Calculated properties

At the r2SCAN+U level, Mg₅Ni₂O₈ (Immm, no. 71) shows a shear modulus of 113 GPa and an elastic modulus (E) of 275 GPa.
At the r2SCAN+rVV10 level, HgInGaSnP₄ (I-4, no. 82) shows a shear modulus of 38 GPa and an elastic modulus (E) of 97 GPa.
According to r2SCAN, Ti8CN4 (P-4m2) has a shear modulus of 111 GPa and an elastic modulus (E) of 285 GPa.
At the r2SCAN level, AgSnSbTe₃ (P3m1, no. 156) shows a shear modulus of 15 GPa and an elastic modulus (E) of 41 GPa.
According to r2SCAN, BaBiO₃ (P-1, no. 2) has a shear modulus of 39 GPa and an elastic modulus (E) of 102 GPa.
At the r2SCAN+rVV10 level, SnS2 (R-3m) shows a shear modulus of 23 GPa and an elastic modulus (E) of 57 GPa.
At the PBEsol level, HfZr₃SnB₂N₂ (P6₃mc, no. 186) shows a shear modulus of 135 GPa and an elastic modulus (E) of 331 GPa.
At the PBEsol level, Sr₃NTe (Pm-3m, no. 221) shows a shear modulus of 28 GPa and an elastic modulus (E) of 69 GPa.
At the r2SCAN level, Li2CaNi3O8 (P4332) shows a shear modulus of 60 GPa and an elastic modulus (E) of 153 GPa.
According to r2SCAN, KSr₄GdYAl(BO₃)₆ (P1, no. 1) has a shear modulus of 46 GPa and an elastic modulus (E) of 116 GPa.
At the r2SCAN level, KBa7Hf8N16 (Amm2) shows a shear modulus of 41 GPa and an elastic modulus (E) of 110 GPa.
At the r2SCAN+rVV10 level, La3RuSbSiO2Cl (P4/nmm) shows a shear modulus of 36 GPa and an elastic modulus (E) of 95 GPa.